With r2SCAN+rVV10, we obtain for Th2Ge (space group I4/mcm) a ρ_calc of 10.76 g/cm^3, an energy relative to competing phases of -8 meV per atom, a cohesive energy of 6.23 eV atom⁻¹ and an electronic DOS g(E_F) of 0.59 per eV per atom. With r²SCAN, we obtain for Rh8Sb23 (space group Pm) (no spin) a ρ_calc of 7.50 g/cm^3, a cohesive energy of 3.64 eV atom⁻¹ and an electronic DOS g(E_F) of 0.225 per eV per atom.